Calculated properties

Task: estimate the PBE+U result for K2FeC2O6 in Fdd2.
Answer: magnetic moment per atom 0.00 μB/atom